First-principles data

## amorphous InGaZnO4 cooled from the melt at 3 K/ps, O atom (of a hydroxyl; neighbours In at 2.13 Å (which has 6 O), Zn at 2.29 Å (5 O), In at 2.35 Å (6 O); H at 1.002 Å; 1.0 Å from the defect) at interstitial H (charge -1; as a hydroxyl; nearest metals Ga at 2.4 Å, Zn at 2.6 Å, Ga at 2.6 Å, In at 2.7 Å and In at 2.9 Å)
r2SCAN results
remark: not checked against measurements; a learned potential made the glass; metals trap two of the electrons, and in HSE06 such forms are almost never as stable as charge +1; includes a lasting rearrangement of the glass; without the cell's charged background, about 0.2 eV higher per unit of positive charge; with the core hole its sign may differ
initial-state ΔBE(O 1s) vs. the O mean in the defect-free film: -0.05 eV
initial-state chemical shift of the O 1s XPS binding energy from the same atom's defect-free value: 0.15 eV